Within ωB97M-V/C-PCM//B3LYP-D4, neutral Sc–O bond hydrolysis in Sc(OH)F(H2O)–OSc(OH)2(H2O) (Sc2O3 cluster model) in water (neat H₂O, hydrolytic route, 3 added explicit H₂O) (remark: this method missed its lab check; includes the metal's uptake of water; the metal may hold too few waters; forms with a further bridge, which can be much lower, were left out) is found to have a Gibbs free energy of the reactant complex relative to the separated reactants at 25 °C of -108.2 kJ/mol, a free energy barrier to Sc–O bond breaking measured from the isolated reactants at 25 °C of -66.6 kJ/mol and a relative Gibbs energy of the post-reaction complex (25 °C, separated reactants as zero) of -82.4 kJ/mol.

aqueous-phase scission of the molybdenum–oxygen bond in MoO2(OH)-OMoO2OH (a molecular model for MoO3) by H3PO4 (2 additional explicit waters, etchant concentration 1 mol/L, via initial coordination of the entering group to the metal) was studied in ωB97M-V/SMD//B3LYP-D4 (remark: this method missed its lab check; includes the metal's uptake of water; the metal may hold too few waters; forms with a further bridge, which can be much lower, were left out), where its Gibbs free energy of the reactant complex relative to the separated reactants at 25 °C equals 2.1 kJ/mol, its G(TS1) − G(separated reactants) for Mo–O bond formation with H transfer at 25 °C equals 23.1 kJ/mol, its ΔG(INT1) at 25 °C relative to separated reactants (scissile bond intact, incoming non-water ligand coordinated to the metal) equals -18.3 kJ/mol, its ΔG of TS2 vs. separated reactants (H transfer, 25 °C) equals 9.6 kJ/mol, its ΔG(separated reactants → Int2) at 25 °C, with the bond still intact and a new ligand other than water on the metal equals 4.0 kJ/mol and its Gibbs free energy of TS3 (Mo-O bond cleavage) relative to the separated reactants at 25 °C equals 16.2 kJ/mol.

Within ωB97M-V/C-PCM//B3LYP-D4, the reaction of OH⁻ with SiF3-C2H5 in water that breaks the Si-C bond (cluster model of an as-made or post-plasma low-k film) (1 M etchant, 3 more waters treated explicitly, associative channel) (remark: this method missed its lab check) is found to have a Gibbs free energy of the reactant complex relative to the separated reactants at 25 °C of 38.9 kJ/mol, a G(TS1) − G(separated reactants) for Si–O bond formation with H transfer at 25 °C of 39.0 kJ/mol, a ΔG(separated reactants → intermediate adduct) at 25 °C of -50.3 kJ/mol, a Gibbs energy of the second transition state relative to the separated reactants, Si–O forms, Si–C breaks and H transfer, 25 °C of 88.9 kJ/mol and a relative Gibbs energy of the post-reaction complex (25 °C, separated reactants as zero) of -155.1 kJ/mol.

Within LC-ωPBE-D3(BJ)/SMD//B3LYP-D4, Si–Si bond rupture on H₂O attack in aqueous medium (silicon represented by the cluster SiF3–SiH2F) (microsolvated by 3 additional waters, in pure water, associative channel) (remark: this method missed its lab check) is found to have a Gibbs free energy of the reactant complex relative to the separated reactants at 25 °C of 3.4 kJ/mol, a G(TS1) − G(separated reactants) for Si–O bond formation with H transfer at 25 °C of 46.9 kJ/mol, a ΔG(separated reactants → intermediate adduct) at 25 °C of 0.6 kJ/mol, a Gibbs free energy change from the separate reactants to transition state 2 (Si–Si bond rupture with 3 H transfers) at 25 °C of 98.1 kJ/mol and a relative Gibbs energy of the post-reaction complex (25 °C, separated reactants as zero) of -96.4 kJ/mol.

Within ωB97M-V/SMD//B3LYP-D4, the aqueous reaction Zr(OSiH3)2(OH)-OSiH3 + HF (Zr–O cleavage, Zr silicate cluster model) (3 additional explicit waters, etchant concentration 1 mol/L, via initial coordination of the entering group to the metal) (remark: this method missed its lab check; includes the metal's uptake of water; the metal may hold too few waters; forms with a further bridge, which can be much lower, were left out) is found to have a Gibbs free energy of the reactant complex relative to the separated reactants at 25 °C of -47.1 kJ/mol, a ΔG‡(TS1) vs. separated reactants (Zr–F formation, 25 °C) of -5.9 kJ/mol, a ΔG(INT1) at 25 °C relative to separated reactants (scissile bond intact, incoming non-water ligand coordinated to the metal) of -70.6 kJ/mol, a Gibbs energy ΔG at 25 °C of transition state 2 (2 hydrogen transfers) referenced to infinitely separated reactants of -35.1 kJ/mol, a ΔG(separated reactants → Int2) at 25 °C, with the bond still intact and a new ligand other than water on the metal of -48.2 kJ/mol and a Gibbs free energy of TS3 (Zr-O bond cleavage) relative to the separated reactants at 25 °C of -14.1 kJ/mol.

Within ωB97M-V/SMD//B3LYP-D4, aqueous-phase scission of the indium–antimony bond in In(OH)2(H2O)-SbH2 (a molecular model for InSb) by HBr (3 more waters included explicitly, 1 mol dm⁻³ etchant with its components already associated, metal first takes up the new ligand) (remark: this method missed its lab check; includes the metal's uptake of water; the metal may hold too few waters) is found to have a Gibbs free energy of the reactant complex relative to the separated reactants at 25 °C of -60.1 kJ/mol, a ΔG(INT1) at 25 °C relative to separated reactants (scissile bond intact, incoming non-water ligand coordinated to the metal) of -73.9 kJ/mol, a ΔG of TS2 vs. separated reactants (H transfer, 25 °C) of 59.2 kJ/mol, a ΔG(separated reactants → Int2) at 25 °C, with the bond still intact and a new ligand other than water on the metal of -0.3 kJ/mol, a Gibbs free energy of TS3 (In-Sb bond cleavage) relative to the separated reactants at 25 °C of 17.6 kJ/mol and a relative Gibbs energy of the post-reaction complex (25 °C, separated reactants as zero) of -14.2 kJ/mol.

Within PBE0-D3(BJ)/SMD//B3LYP-D4, the aqueous oxidation of the Si-H bond of SiH-H on an edge of a ten-atom cage cut from silicon and capped with H, as on a (100) face (a cluster model of silicon) by peracetic acid with HF (microsolvated by 3 additional waters, 1 M etchant with its components preassociated, oxidation in a single step) (remark: this method missed its lab check) is found to have a Gibbs free energy of the reactant complex relative to the separated reactants at 25 °C of 20.6 kJ/mol, a relative Gibbs free energy of the TS (separated reactants = 0, 25 °C, forms Si-O and H-O, breaks Si-H and O-O, transfers 4 H) of 110.2 kJ/mol and a relative Gibbs energy of the post-reaction complex (25 °C, separated reactants as zero) of -394.8 kJ/mol.

aqueous-phase scission of the indium–oxygen bond in In(OH)2(H2O)-OIn(OH)2(H2O) (a molecular model for In2O3) by HBr (3 more waters included explicitly, 1 mol dm⁻³ etchant with its components already associated, metal first takes up the new ligand) was studied in LC-ωPBE-D3(BJ)/SMD//B3LYP-D4 (remark: this method missed its lab check; includes the metal's uptake of water; the metal may hold too few waters; forms with a further bridge, which can be much lower, were left out), where its Gibbs free energy of the reactant complex relative to the separated reactants at 25 °C equals -98.7 kJ/mol.

aqueous cleavage of the Hf-O bond in Hf(OH)3-OY(OH)2(H2O) (cluster model of doped or mixed HfO2) by OH⁻ (with 3 extra water molecules treated explicitly, 1 mol L⁻¹ etchant, via hydrolysis) was studied in ωB97M-V/SMD//B3LYP-D4 (remark: this method missed its lab check; includes the metal's uptake of water; the metal may hold too few waters; forms with a further bridge, which can be much lower, were left out), where its Gibbs free energy of the reactant complex relative to the separated reactants at 25 °C equals -141.0 kJ/mol, its free energy barrier to Hf–O bond breaking measured from the isolated reactants at 25 °C equals -76.6 kJ/mol and its relative Gibbs energy of the post-reaction complex (25 °C, separated reactants as zero) equals -100.0 kJ/mol.

Within DLPNO-CCSD(T)/CBS//B3LYP-D4 plus ωB97M-V/SMD solvation, the aqueous cleavage of the Si-N bond of SiF3-NHSiH3 (a cluster model of silicon nitride) by HF2⁻ (1 further explicit water, etchant at 1 mol/L, associative path) (remark: this method missed its lab check; with so few waters the separated reactants lie too high, so the etchant seems too reactive) is found to have a Gibbs free energy of the reactant complex relative to the separated reactants at 25 °C of 20.9 kJ/mol, a relative Gibbs energy of intermediate 1 (adduct, 25 °C, separated reactants = 0) of -25.2 kJ/mol, a ΔG(isolated reactants → TS2) at 25 °C (Si-O formation and 2 H transfers in TS2) of 12.6 kJ/mol, a second-intermediate free energy referenced to the free reactants (adduct, 25 °C) of -46.0 kJ/mol, a Gibbs free energy of TS3 (Si-N bond cleavage) relative to the separated reactants at 25 °C of -27.0 kJ/mol and a relative Gibbs energy of the post-reaction complex (25 °C, separated reactants as zero) of -57.1 kJ/mol.

Within r2SCAN-D4/SMD//B3LYP-D4, the aqueous cleavage of the Si-O bond of Si(CH3)(OH)2-OSiH3 (a cluster model of a low-k organosilicate) by H2O2 (keeping its O-O bond) (3 further explicit waters, etchant at 1 mol/L, associative path) (remark: this method missed its lab check) is found to have a Gibbs free energy of the reactant complex relative to the separated reactants at 25 °C of 13.1 kJ/mol, a relative Gibbs energy of intermediate 1 (adduct, 25 °C, separated reactants = 0) of 84.6 kJ/mol, a second-intermediate free energy referenced to the free reactants (adduct, 25 °C) of 77.3 kJ/mol, a Gibbs free energy of TS3 (Si-O bond cleavage) relative to the separated reactants at 25 °C of 80.1 kJ/mol and a relative Gibbs energy of the post-reaction complex (25 °C, separated reactants as zero) of 32.5 kJ/mol.

Within ωB97M-V/SMD//B3LYP-D4, Si-Si bond cleavage in SiF3-SiH2OH (a cluster model of silicon) by HF in aqueous solution (1 M etchant, 3 more waters treated explicitly, associative channel) (remark: this method missed its lab check) is found to have a Gibbs free energy of the reactant complex relative to the separated reactants at 25 °C of 23.3 kJ/mol, a Gibbs energy of the first transition state relative to the separated reactants (Si-F forms, Si-O forms and H transfer, 25 °C) of 50.5 kJ/mol, a ΔG(separated reactants → intermediate adduct) at 25 °C of 29.1 kJ/mol, a Gibbs free energy change from the separate reactants to transition state 2 (Si–Si bond rupture with 3 H transfers) at 25 °C of 80.5 kJ/mol and a relative Gibbs energy of the post-reaction complex (25 °C, separated reactants as zero) of -122.5 kJ/mol.

Si(CH3)2(NH2)-NHSiH3 + NH4⁺/F⁻ (aqueous Si–N cleavage, SiCN cluster model) (3 extra explicit H2O, [preassociated etchant] = 1 M, associative mechanism) was studied in LC-ωPBE-D3(BJ)/SMD//B3LYP-D4 (remark: this method missed its lab check), where its Gibbs free energy of the reactant complex relative to the separated reactants at 25 °C equals 16.9 kJ/mol, its G(TS1) − G(separated reactants) for Si–F bond formation with H transfer at 25 °C equals 67.8 kJ/mol, its ΔG(separated reactants → intermediate adduct) at 25 °C equals 44.4 kJ/mol and its relative Gibbs energy of the post-reaction complex (25 °C, separated reactants as zero) equals -15.1 kJ/mol.

cleavage of the Ge-Ge linkage in Ge(OGeH3)(GeH3)2-GeH3, a cluster model of Ge beneath its native oxide, by aqueous HF2⁻ (direct mechanism with no adduct intermediate, 3 additional explicit waters, etchant concentration 1 mol/L) was studied in ωB97M-V/SMD//B3LYP-D4 (remark: this method missed its lab check), where its Gibbs free energy of the reactant complex relative to the separated reactants at 25 °C equals 23.2 kJ/mol, its Gibbs free energy change from the isolated reactants to the first transition state, where the germanium–fluorine bond forms and the germanium–germanium bond breaks, at 25 °C equals 117.5 kJ/mol, its G_rel of the intermediate after bond scission and attachment of a new group to the center (25 °C, reference: separated reactants) equals 108.0 kJ/mol, its ΔG of TS2 vs. separated reactants (H transfer, 25 °C) equals 122.7 kJ/mol and its relative Gibbs energy of the post-reaction complex (25 °C, separated reactants as zero) equals 10.2 kJ/mol.

Within PBE0-D3(BJ)/SMD//B3LYP-D4, the aqueous cleavage of the Al-N bond of AlF2(H2O)-NHAl(OH)2(H2O) (a cluster model of AlN) by H3PO4 (3 further explicit waters, etchant at 1 mol/L, a path on which the metal first binds the new group) (remark: this method missed its lab check; includes the metal's uptake of water; the metal may hold too few waters; forms with a further bridge, which can be much lower, were left out) is found to have a Gibbs free energy of the reactant complex relative to the separated reactants at 25 °C of -30.3 kJ/mol, a ΔG‡(TS1) vs. separated reactants (Al–O formation, 25 °C) of -5.0 kJ/mol, a relative free energy of the pre-cleavage intermediate carrying a new non-aqua ligand on the metal (25 °C, sum of isolated reactants set to zero) of -44.8 kJ/mol and a relative Gibbs energy of the post-reaction complex (25 °C, separated reactants as zero) of -101.8 kJ/mol.

Within PBE0-D3(BJ)/SMD//B3LYP-D4, Si–N bond cleavage by aqueous HF2⁻ in the silicon nitride cluster model Si(OH)3-NH2 (1 M etchant, 2 more waters treated explicitly, associative channel) (remark: this method missed its lab check) is found to have a Gibbs free energy of the reactant complex relative to the separated reactants at 25 °C of 6.6 kJ/mol, a ΔG‡(TS1) vs. separated reactants (Si–F formation, 25 °C) of 39.5 kJ/mol, a ΔG(separated reactants → intermediate adduct) at 25 °C of -20.8 kJ/mol, a Gibbs free energy of TS2 (Si–N bond cleavage) relative to the separated reactants at 25 °C of -7.5 kJ/mol and a relative Gibbs energy of the post-reaction complex (25 °C, separated reactants as zero) of -39.1 kJ/mol.